{"formula": "InP", "sg": "F-43m", "case": "Be_In substitutional defect at a 90° Shockley partial with P core, Burgers vector 1/6⟨112⟩, line along ⟨110⟩, glide plane (111), core structure: glide set, with the double-period reconstruction, one defect per 16.7 Å of line", "xc": "HSE06 on r2SCAN geometries", "remark": "the same calculation in r2SCAN missed its lab check in Si; includes the potential of a charged line, which depends on the cell", "segregation energy to the dislocation with E_F at VBM + 0.55 eV, sign chosen so that positive means attraction [eV]": 0.53, "segregation energy to the dislocation with E_F at VBM + 1.35 eV, sign chosen so that positive means attraction [eV]": 0.53}
{"formula": "amorphous In-Ga mixed oxide with a molar In-to-Ga ratio of 1:5", "case": "O atom (bonded to 1 In and 2 Ga; 3.12 Å from the defect) at an O vacancy (charge 0; the missing O was bonded to 1 In and 2 Ga; nearest metals In at 1.5 Å, Ga at 1.8 Å, Ga at 2.5 Å, Ga at 3.4 Å and Ga at 3.7 Å)", "xc": "DFT-r2SCAN", "remark": "not checked against measurements; a learned potential made the glass; with the core hole its sign may differ", "O 1s binding energy shift without final-state effects, relative to the O average in the defect-free film [eV]": 0.72, "initial-state contribution to the O 1s binding energy shift, referenced to the same atom with no defect present [eV]": 0.37}
{"formula": "single W adatom on the Ta(110) surface whose outermost layer is one-quarter Co", "xc": "DFT-PBEsol", "remark": "the adatom is metastable, as it's lower once it enters or rearranges the surface; the added element's arrangement is assumed", "closest Co separation at the energetically most favourable adsorption site [angstrom]": 2.25, "height h at the preferred adsorption site, above the top atom of the clean surface [angstrom]": 1.17, "net atomic charge from Bader analysis at the most stable site [e]": -0.45, "unsigned Hirshfeld spin moment of the adatom in its ground-state adsorption site [μ_B]": 0.00}
{"formula": "Ru adatom on a pseudomorphic monolayer of Cu on Ru(0001)", "xc": "DFT-PBEsol", "remark": "the same calculation in r2SCAN+rVV10 missed its lab check on metal adatoms; the adatom is metastable, as it's lower once it enters or rearranges the surface; it's partly embedded in the top layer; the added element's arrangement is assumed", "ΔE_ads from the free atom (negative = exothermic) [eV]": -5.091}